{"compound": "m-HfO₂(001) between two Ti₃AlC(001) contacts", "system": "O atom (bonded to 2 Hf at 1.92 to 2.12 Å and 1 Mg at 1.95 Å; bonded to the added Mg; 3.4 Å into the monoclinic HfO2(001) from the electrode's outer plane) at Mg on Hf's site (2.9 Å into the monoclinic HfO2(001) from the electrode's outer plane) in a stack", "method": "r2SCAN ΔSCF", "remark": "atoms' shifts narrowly missed their lab check; one small model of the interface; the stack's own moments are left out; the shift's zero is unsure by a few tenths of an eV", "binding-energy shift of the O 1s photoelectron line from its mean position in defect-free m-HfO₂(001) at 3–5.5 Å from the metal [eV]": -0.69}